Computed values

According to SevenNet-l3i5 (machine-learned potential), Hf5Al2C3 (space group R-3m) has an elastic constant C44 of 73.29 GPa.
According to SevenNet-0 (machine-learned potential), tetragonal AsCo2KSb (space group I4mm, no. 107) has an elastic constant C44 of 15.59 GPa.
At the PBE0@PBE level, a 2D sheet of monoclinic AlCl3 (space group C2/m, no. 12) (1L) shows an ionization energy of 9.28 eV.
At the WC level, a sheet of CdCl2-type NiCl2 (space group R-3m) (3 layers) shows a largest spin moment on one atom of 1.458 μB.
At the PBEsol level, monoclinic O3SiZn (100) (space group C2/m, no. 12) (5.9 Å slab) shows an electron affinity of 4.33 eV.
At the PBEsol level, trigonal Cr3NiSb4 (10-10) (space group P-3m1, no. 164) (6.8 Å slab) shows a computed band gap of 0.00 eV.
At the PBE level, tetragonal AgAl2Cu (110) (space group P4mm, no. 99) (4.0 Å slab) shows a work function of 4.36 eV.
At the PBE level, trigonal CMo2 (11-20) (space group P-3m1, no. 164) (7.7 Å slab) shows a work function of 4.01 eV. Measurements on CMo2 (phase not stated) find a work function of 4.74 eV.
At the PBE level, rock-salt HLi (110) (14.1 Å slab) shows a surface energy of 0.81 J/m2.
According to PBEsol, trigonal ordered In0.5Ga0.5As (space group P3m1, no. 156) has a computed band gap of 0.00 eV. Experimentally, In0.5Ga0.5As (alloy, F-43m) has a band gap of 0.72 eV (polycrystal, 300 K, direct, n = 5e16 to 2.5e18 cm-3, photoconductivity).
According to PBE, the neutral vacancy (VRu) in face-centered cubic Ru (27-atom simulation cell) has a density of states within about 0.4 eV of the Fermi level of 1.022 states/eV per atom.
According to PBEsol, orthorhombic AuIrNi2 (110) (space group Pmmm, no. 47) (8.7 Å slab) has a density of states within about 0.2 eV of the Fermi level of 1.525 states/eV per atom, a spin polarisation near the Fermi level of -22.40 % and a largest spin moment on one atom of 0.501 μB.